DFT results

1. tetragonal BaCu2As2 in P4/nmm, No. 129: rMS-RPBEl density of states within about 0.2 eV of the Fermi level 0.382 states/eV per atom
2. orthorhombic LuPd in Cmcm, No. 63, keeping the YPd lattice: r2SCAN density of states within about 0.2 eV of the Fermi level 0.605 states/eV per atom, mean Fermi velocity 5.534 10⁵ m/s
3. trigonal Pt2Zn2Si in P-3m1, No. 164, keeping the Pt2Zn2Ge lattice: PBEsol density of states within about 0.2 eV of the Fermi level 0.331 states/eV per atom, Drude plasma energy (mean over directions) 6.315 eV, Drude plasma energy (in the basal plane) 6.858 eV, Drude plasma energy (along c) 5.055 eV, resistivity times mean free path, ρλ (mean over directions) 10.87 10⁻¹⁶ Ω m², resistivity times mean free path, ρλ (in the basal plane) 9.548 10⁻¹⁶ Ω m²
4. trigonal CV2 in P-3m1, No. 164, -1.2% [11-20] uniaxial strain: rVV10 density of states within about 0.2 eV of the Fermi level 0.504 states/eV per atom, energy relative to the unstrained cell 1.850 meV/atom, uniaxial stress, positive in tension -4.265 GPa
5. tetragonal TaZrN in P4/nmm, No. 129, keeping the TaMoN lattice: r2SCAN density of states within about 0.2 eV of the Fermi level 0.578 states/eV per atom
6. orthorhombic CoMn3B2 in Fmm2, No. 42, keeping the PdMn3B2 lattice: PBEsol (remark: doubtful: two programs disagree under PBEsol) density of states within about 0.2 eV of the Fermi level 1.327 states/eV per atom, spin polarisation near the Fermi level 35.79 %, largest spin moment on one atom 1.704 μB
7. TiV3O6 in R3: SOGGA density of states within about 0.2 eV of the Fermi level 0.491 states/eV per atom, spin polarisation near the Fermi level 50.91 %, largest spin moment on one atom 1.353 μB
8. tetragonal Hg2SnGeSb4 in I-4, No. 82: PBEsol density of states within about 0.2 eV of the Fermi level 0.080 states/eV per atom
9. tetragonal YAgCu in I4mm, No. 107: LDA density of states within about 0.2 eV of the Fermi level 0.414 states/eV per atom, mean Fermi velocity 5.746 10⁵ m/s
10. tetragonal V2In in I4/mmm, No. 139, biaxially strained by -2% in the (001) plane: LDA density of states within about 0.2 eV of the Fermi level 0.664 states/eV per atom, mean Fermi velocity 3.654 10⁵ m/s, energy relative to the unstrained cell 11.90 meV/atom, mean in-plane stress, positive in tension -6.358 GPa
11. hexagonal ScPtGa in P-62m, No. 189: BEEF-vdW density of states within about 0.2 eV of the Fermi level 0.663 states/eV per atom
12. TaCoRh in C2/m: HSE06 density of states within about 0.2 eV of the Fermi level 0.406 states/eV per atom, shear modulus (Hill average) 108.5 GPa, Young's modulus (Hill average) 287.0 GPa, Poisson's ratio (Hill average) 0.323, longitudinal speed of sound in a polycrystal 5.453 km/s, transverse speed of sound in a polycrystal 2.791 km/s
13. monoclinic CSi7 in Cm, No. 8: r2SCAN density of states within about 0.2 eV of the Fermi level 0.031 states/eV per atom
14. monoclinic Nb4CN in C2/m, No. 12: AM05 density of states within about 0.2 eV of the Fermi level 0.418 states/eV per atom
15. tetragonal Cd4SnTe5 in I4/mmm, No. 139: PBEsol density of states within about 0.2 eV of the Fermi level 0.315 states/eV per atom, shear modulus (Hill average) 24.18 GPa, Young's modulus (Hill average) 63.17 GPa, elastic constant C11 84.15 GPa, elastic constant C12 49.36 GPa, elastic constant C13 29.73 GPa
16. Ti2ZrNi in P4/mmm: vdW-DF-cx density of states within about 0.2 eV of the Fermi level 0.925 states/eV per atom, mean Fermi velocity 2.852 10⁵ m/s
17. monoclinic Mg2NiN2 in C2/m, No. 12, biaxially strained by -1.5% in the (001) plane: r2SCAN density of states within about 0.2 eV of the Fermi level 0.140 states/eV per atom, energy relative to the unstrained cell 4.432 meV/atom, mean in-plane stress, positive in tension -4.016 GPa
18. orthorhombic ZrTi3C4 in Cmmm, No. 65: PBEsol density of states within about 0.2 eV of the Fermi level 0.154 states/eV per atom
19. hexagonal VIrCo in P6_3/mmc, No. 194: PBEsol density of states within about 0.2 eV of the Fermi level 0.711 states/eV per atom
20. tetragonal NbCu2 in I4/mmm, No. 139, keeping the NbPt2 lattice: WC density of states within about 0.2 eV of the Fermi level 1.088 states/eV per atom, mean Fermi velocity 2.759 10⁵ m/s
21. trigonal Pd3In2 in P-3m1, No. 164: WC density of states within about 0.2 eV of the Fermi level 0.481 states/eV per atom
22. tetragonal TiRu2Al3 in P4/mmm, No. 123, keeping the TiCo2Al3 lattice: HSE06 density of states within about 0.2 eV of the Fermi level 0.458 states/eV per atom
23. tetragonal V4GaSi in P4/mmm, No. 123: HSE06 density of states within about 0.2 eV of the Fermi level 0.389 states/eV per atom, shear modulus (Hill average) 95.03 GPa, Young's modulus (Hill average) 245.3 GPa, elastic constant C11 289.5 GPa, elastic constant C12 175.4 GPa, elastic constant C13 122.0 GPa
24. tetragonal AgNi2VS4 in P-42m, No. 111, +2.4% [110] uniaxial strain: r2SCAN density of states within about 0.2 eV of the Fermi level 0.490 states/eV per atom, spin polarisation near the Fermi level -97.13 %, largest spin moment on one atom 0.762 μB, energy relative to the unstrained cell 0.963 meV/atom, uniaxial stress, positive in tension 0.820 GPa
25. hexagonal CrSnO2 in P6_3/mmc, No. 194, biaxially strained by +1.5% in the (11-20) plane: LDA (remark: doubtful: the average over energy may be far from the value at the Fermi level itself, and can even change the other way) density of states within about 0.2 eV of the Fermi level 0.169 states/eV per atom, spin polarisation near the Fermi level 42.49 %
26. CuIn5 in P4/mmm: PBEsol density of states within about 0.2 eV of the Fermi level 0.429 states/eV per atom
27. trigonal Hf3ZrC2S2 in P3m1, No. 156: LDA density of states within about 0.2 eV of the Fermi level 0.195 states/eV per atom
28. orthorhombic WRh in Pmma, No. 51: WC density of states within about 0.2 eV of the Fermi level 0.741 states/eV per atom, mean Fermi velocity 4.998 10⁵ m/s
29. trigonal CaMgRh2Ge2 in P-3m1, No. 164: r2SCAN+SOC density of states within about 0.2 eV of the Fermi level 0.535 states/eV per atom
30. TaW3CN3 in P3m1: r2SCAN density of states within about 0.2 eV of the Fermi level 0.704 states/eV per atom
31. tetragonal LaPt2Sn2 in I4/mmm, No. 139: r2SCAN density of states within about 0.2 eV of the Fermi level 0.401 states/eV per atom, Drude plasma energy (mean over directions) 5.388 eV, Drude plasma energy (in the basal plane) 6.090 eV, resistivity times mean free path, ρλ (mean over directions) 13.93 10⁻¹⁶ Ω m², resistivity times mean free path, ρλ (in the basal plane) 10.92 10⁻¹⁶ Ω m², resistivity times mean free path, ρλ (along c) 30.99 10⁻¹⁶ Ω m²
32. InCu in P63/mmc, at 5 GPa: AM05 density of states within about 0.2 eV of the Fermi level 0.426 states/eV per atom, mean Fermi velocity 10.53 10⁵ m/s